First-principles data

Crystal, Space group, System, Functional, Remark, Result
rocksalt AgCl, #225, +0.8% uniaxial strain along [001], GFN1-xTB (tight binding), -, energy relative to the unstrained structure 0.339 meV per atom; uniaxial stress σ (positive in tension) 0.625 GPa
FeOCl, #13, -0.5% uniaxial strain along [100], LDA+U, doubtful: it includes the strain energy of another functional's geometry, energy relative to the unstrained structure -3.191 meV per atom
Na6Cl5I, Cmmm, "+1.5% biaxial strain in the (001) plane, other dimensions held", PET-MAD-S 1.6 (machine-learned potential), -, energy relative to the unstrained structure 2.086 meV per atom; direction-averaged in-plane stress σip (positive for tension) 0.875 GPa
A15 V₃Ge, #223, +0.75% uniaxial strain along [001], PET-OMat-S (machine-learned potential), -, energy relative to the unstrained structure 0.201 meV per atom; uniaxial stress σ (positive in tension) 0.713 GPa
SrHfO₃, #127, -0.75% uniaxial strain along [110], r²SCAN, -, energy relative to the unstrained structure 0.764 meV per atom; uniaxial stress σ (positive in tension) -2.212 GPa
BiSbSTe₂, -, "2D sheet, +4.5% biaxial strain in its plane", PBE, -, "energy relative to the unstrained structure 30.80 meV per atom; average in-plane stress σ2D (+ tensile, − compressive) 3.097 N/m"
A15 V₃Si, -, "+1.5% biaxial strain in the (001) plane, other dimensions held", SevenNet-0 (machine-learned potential), -, energy relative to the unstrained structure 7.617 meV per atom; direction-averaged in-plane stress σip (positive for tension) 6.003 GPa
MnFe2, Fmmm, -1.6% biaxial strain in the (010) plane, MEAM (force field), -, energy relative to the unstrained structure 5.892 meV per atom; direction-averaged in-plane stress σip (positive for tension) -5.115 GPa